Simulation summary

With transition-state theory on r2SCAN+rVV10, we obtain for the reaction HfCp(NMe2)3 → Hf(NMe2)3* + C5H5* (HfCp(NMe2)3 = (cyclopentadienyl)tris(dimethylamido)hafnium) on bare WC(0001), ending in W (0.88 nm² cell, gas at 10 Pa) (remark: this method missed its lab check on sticking probabilities; a higher saddle may lie on the way; crowded by its periodic images; the product can fall back, so it assumes a further step that takes 1 s; with estimated vibrations) a common logarithm of the net per-site reaction rate in s⁻¹ at 150 °C, competition from other reactions ignored of -4.5, a common logarithm of the net per-site reaction rate in s⁻¹ at 250 °C, competition from other reactions ignored of -2.3, a common logarithm of the net per-site reaction rate in s⁻¹ at 350 °C, competition from other reactions ignored of -2.0 and a common logarithm of the net per-site reaction rate in s⁻¹ at 450 °C, competition from other reactions ignored of -1.9. With transition-state theory on r2SCAN+rVV10, we obtain for H2O adsorbed on a full inhibitor layer of butylamine (bound by BuNH2 → C4H10N* + ½ H2; 6.1 per nm²) on clean W(110) (at a gas pressure of 10 Pa, in a 1.48 nm² simulation cell) (remark: this method missed its lab check on layers' densities and losses) a log10 of the equilibrium fractional coverage by the intact molecule at 250 °C, ignoring reactions of -7.9. Calculations on Mo(CO)6 adsorbed on a full inhibitor layer of trimethoxy(phenyl)silane (bound by SiPh(OMe)3 + H* → SiC8H11O2* + CH4O; 1.8 per nm²), less one molecule per cell, on a-Al2O3 with an OH site density of 7.2 sites/nm² (at a gas pressure of 10 Pa, in a 1.11 nm² simulation cell) with transition-state theory on rev-vdW-DF2//r2SCAN+rVV10 (remark: not checked against measurements; one patch of a glass that a learned potential made; the slab has a lower form; with estimated vibrations) yield a log10 of the equilibrium fractional coverage by the intact molecule at 250 °C, ignoring reactions of -7.3. Calculations on the reaction O-H* + Hf(MeCp)2Me(OMe) → O-Hf(MeCp)2Me* + MeOH (Hf(MeCp)2Me(OMe) = methoxo(methyl)bis(methylcyclopentadienyl)hafnium) at a full inhibitor layer of ethanol (bound by EtOH + OH* → C2H5O* + H2O; 5.9 per nm²), less one molecule per cell, on a-HfO2 with an OH site density of 6.7 sites/nm² (at a gas pressure of 10 Pa, in a 1.19 nm² simulation cell) with transition-state theory on optB88-vdW//r2SCAN+rVV10 (remark: not checked against measurements; a spectator ligand has slipped on or left its metal; one patch of a glass that a learned potential made; with estimated vibrations) yield a log10 of the first-order rate constant for reaction of the adsorbed species, in s⁻¹, at 250 °C of -16.5. With transition-state theory on rev-vdW-DF2//r2SCAN+rVV10, we obtain for the reaction [C5H14NSi]* + Ru(EtCp)2 → EtCp* + [C5H14NSi]Ru(EtCp)* (Ru(EtCp)2 = bis(ethylcyclopentadienyl)ruthenium) at a full inhibitor layer of (dimethylamino)trimethylsilane (bound by SiMe3(NMe2) → SiC5H14N* + ½ H2; 2.0 per nm²) on bare Rh(111) (0.99 nm² cell, gas at 10 Pa) (remark: not checked against measurements; crowded by its periodic images; from a constrained structure, not a true saddle; its electronic state is in doubt; r2SCAN+rVV10's magnetism here may be an artefact; with estimated vibrations) a log10 of the first-order rate constant for reaction of the adsorbed species, in s⁻¹, at 250 °C of -45.5. Calculations on the reaction MoCl5 → MoCl4* + Cl* at a full inhibitor layer of butanethiol (bound by BuSH → C4H9S* + ½ H2; 5.6 per nm²), less one molecule per cell, on clean Cu(110) (at a gas pressure of 10 Pa, in a 1.08 nm² simulation cell) with transition-state theory on rev-vdW-DF2//r2SCAN+rVV10 (remark: not checked against measurements; from a constrained structure, not a true saddle; the adsorbed precursor is ionized, so this holds only at about one per cell; the inhibitors move aside, over an unknown barrier; the top may be a constrained point on the way into the layer; with estimated vibrations) yield an Arrhenius activation energy for reaction from the adsorbed state (400 °C) of 0.40 eV and a log10 of the first-order rate constant for reaction of the adsorbed species, in s⁻¹, at 400 °C of 9.2. Calculations on H2 adsorbed on Si(100)-(2×1), with one H on each dimer atom, carrying the product of RuO4 → RuO3* + O* (with further changes of bonds, opening one of the surface's Si-Si bonds, with one of its O inserted into a bond of the surface) (at a gas pressure of 10 Pa, in a 1.18 nm² simulation cell) with transition-state theory on r2SCAN+rVV10 (remark: not checked against measurements; the precursor's own reaction is doubtful; the reference surface relaxed to a lower form) yield a log10 of the equilibrium fractional coverage by the intact molecule at 250 °C, ignoring reactions of -7.5. With HSE06-D3(BJ)//r2SCAN+rVV10, we obtain for H2 adsorbed on wurtzite CoO(0001) with 5.7 bridging OH per nm² (a model of cobalt's native oxide), carrying the product of Mo(CO)6 → Mo(CO)5* + CO (surface cell area 1.40 nm²) (remark: not checked against measurements) a non-dissociative adsorption energy (negative if bound) of -0.15 eV. Calculations on dimethylbis(methylcyclopentadienyl)hafnium adsorbed on clean Mo(110) (surface cell area 1.12 nm²) with r2SCAN+rVV10 (remark: the adsorbed molecule has a nearly broken bond) yield a non-dissociative adsorption energy (negative if bound) of -2.43 eV. With transition-state theory on HSE06-D3(BJ)//r2SCAN+rVV10, we obtain for (cyclopentadienyl)tris(dimethylamido)hafnium adsorbed on 4H-SiC(0001), with one OH on each top Si atom (0.98 nm² cell) (remark: not checked against measurements; on the hexagonally stacked one of this polytype's two terraces) an Arrhenius activation energy of molecular desorption at 250 °C of 0.68 eV, a log10(k_des/s⁻¹) for molecular desorption at 150 °C of 10.9 and a log10(k_des/s⁻¹) for molecular desorption at 250 °C of 12.5. Calculations on the reaction [C4H9O3Si]H* + RuO4 → [C4H9O3Si]RuO3(OH)* at a full inhibitor layer of butyltrihydroxysilane (bound by Si(nBu)(OH)3 → SiC4H11O3* + ½ H2; 5.1 per nm²), less one molecule per cell, on clean Ru(0001) (surface cell area 1.57 nm²) with optB88-vdW//r2SCAN+rVV10 (remark: not checked against measurements; the reference layer relaxed to a lower form; the top may be a constrained point on the way into the layer) yield a transition-state energy relative to the separated reactants of -2.21 eV. Calculations on the reaction Ru(EtCp)2 → C14H17Ru* + H* (by C-H scission, and then H2O leaves to the gas; Ru(EtCp)2 = bis(ethylcyclopentadienyl)ruthenium) at a full inhibitor layer of pyridine (bound by pyridine → pyridine*; 1.9 per nm²), less one molecule per cell, on disordered RuO2/Ru(0001) with 3.8 OH nm⁻², a stand-in for ruthenium's native oxide (at a gas pressure of 10 Pa, in a 1.57 nm² simulation cell) with transition-state theory on rev-vdW-DF2//r2SCAN+rVV10 (remark: not checked against measurements; a higher saddle may lie on the way; an unconfirmed saddle; its electronic state is in doubt; one patch of a glass that a learned potential made; with estimated vibrations) yield a common logarithm of the net per-site reaction rate in s⁻¹ at 150 °C, competition from other reactions ignored of -5.0, a common logarithm of the net per-site reaction rate in s⁻¹ at 250 °C, competition from other reactions ignored of -4.2 and a common logarithm of the net per-site reaction rate in s⁻¹ at 350 °C, competition from other reactions ignored of -3.7.